When the reaction C=C + HBr → C(Br)-CH of one molecule with one C=C bond in a-C:H (36 at.% H, C$_{96}$H$_{54}$) (at one 1.34 Å bond picked for a low transition state, with the attacked C bonded to 3 C, and the double bond's other C to 1 H and 2 C at angles of 119° and 126° to the bond) is calculated with r2SCAN on r2SCAN+rVV10 geometries (remark: not checked against measurements; the glass is a bond-switching model), the insertion energy of the intact molecule from the gas phase to a site beside the bond in the empty glass is 0.26 eV. We ran rev-vdW-DF2 on the reaction Si2H6* → 2 SiH3* on Si-terminated NiSi2(111) precovered with 5.2 CH2CHCH2 per nm² (1.15 nm² cell) (remark: this method missed its lab check on clean surfaces' barriers; the surface itself rearranges; the layer has a lower arrangement that the search missed; counts from the reactant's rearranged layer; the search may have missed a lower arrangement of the layer; no saddle, and the path may rise further) and found that its maximum of the proposed path's energy profile (separately adsorbed products set to zero) is 2.92 eV.